Compound	Symmetry	Theory	Volume per atom [Å^3/atom]
TlAgIrF₆	C2	DFT-r2SCAN	18.6
CaIn₆Sn₂	P-3m1	DFT-r2SCAN	26.7
Na₈As₂Se	C2/m	r²SCAN+rVV10	24.1
V2Ni9Sb	P4/mmm	DFT-r2SCAN	11.5